Computed values

single Nb_Al defect 2.3 Å beneath the Al-terminated (001) surface of θ-CuAl2 by rev-vdW-DF2 => vertical position of Nb above the clean surface's outermost atoms -2.24 angstrom, off-center displacement of Nb 0.11 angstrom, closest niobium–copper contact distance 2.67 angstrom, closest niobium–aluminum contact distance 2.74 angstrom, Bader effective charge of Nb 0.27 e, maximum host-atom displacement 0.38 angstrom